Calculated properties

Task: estimate the DFT-r2SCAN result for TiCo7 (space group Fm-3m).
Answer: ΔE_f -0.05 eV/atom

Task: estimate the DFT-r2SCAN result for KF3 (space group R-3m).
Answer: ΔE_f -1.52 eV/atom

Q: What does DFT-r2SCAN give for NiOsAl2 (space group P4/mmm) (no spin)?
A: The ΔE_f is -0.59 eV/atom.

Task: estimate the DFT-r2SCAN result for Tl2O3 (space group R-3m).
Answer: ΔE_f -0.63 eV/atom
Experimentally, Tl2O3 (Mn2O3 type (D5_3), Ia-3) has a formation enthalpy of -394.6 kJ/mol, or -0.818 eV/atom (298 K).

Task: estimate the rev-vdW-DF2 result for GaGeTe (gallium germanium telluride) (space group R-3m).
Answer: ΔE_f -0.22 eV/atom

Task: estimate the DFT-r2SCAN result for K2(BF4)F (space group P-421m).
Answer: ΔE_f -2.96 eV/atom

Task: estimate the DFT-HSE06 result for Ba2BiCoO6 (space group I4/mmm).
Answer: ΔE_f -1.80 eV/atom

Task: estimate the r2SCAN+rVV10 result for Mg8O7(OH)2 (space group P-1).
Answer: ΔE_f -2.69 eV/atom

Q: What does DFT-r2SCAN give for K3VO3S (space group P21/m)?
A: The ΔE_f is -2.17 eV/atom.

Q: What does r2SCAN+U give for CaTiO3 (calcium titanium trioxide) (space group R3c)?
A: The ΔE_f is -3.44 eV/atom.
Measurements on CaTiO3 (α) find a formation enthalpy of -1658.5 kJ/mol (298 K).

Task: estimate the r2SCAN+rVV10 result for LiThNF2 (space group I41/amd).
Answer: ΔE_f -3.11 eV/atom

Q: What does r2SCAN+rVV10 give for Th2SbTe4 (space group P42/nmc)?
A: The ΔE_f is -1.05 eV/atom.

Task: estimate the DFT-PBE result for AgGaSeS (space group P32).
Answer: ΔE_f -0.40 eV/atom

Task: estimate the DFT-HSE06 result for Li4CoO4 (space group Cmcm).
Answer: ΔE_f -1.67 eV/atom

Task: estimate the DFT-r2SCAN result for LiSrSi3 (space group I4mm).
Answer: ΔE_f -0.21 eV/atom

Task: estimate the r2SCANh result for BaHgO2 (space group P-31m).
Answer: ΔE_f -1.70 eV/atom

Task: estimate the DFT-r2SCAN result for Si3(PO4)N3 (space group R3m).
Answer: ΔE_f -1.78 eV/atom

Task: estimate the HSEsol result for BaZnSe2 (space group I-42d).
Answer: ΔE_f -1.49 eV/atom

Task: estimate the DFT-r2SCAN result for Ba2Mn3CoAs4 (space group Ibam).
Answer: ΔE_f -0.86 eV/atom

Task: estimate the r2SCAN+rVV10 result for SnTe (tin monotelluride) (space group Pnma).
Answer: ΔE_f -0.27 eV/atom
In the lab, SnTe (cubic, Fm-3m) shows a formation enthalpy of -61.1 kJ/mol.

Q: What does DFT-r2SCAN give for BaSrRh3Au (space group R3m)?
A: The ΔE_f is -0.36 eV/atom.

Q: What does DFT-PBE give for AgInS2 (space group Pna21)?
A: The ΔE_f is -0.44 eV/atom.

Q: What does r2SCAN+U give for alpha-SrCr2O4?
A: The ΔE_f is -2.66 eV/atom.

Task: estimate the DFT-r2SCAN result for Fe2O(AsO4) (space group C2/m).
Answer: ΔE_f -1.47 eV/atom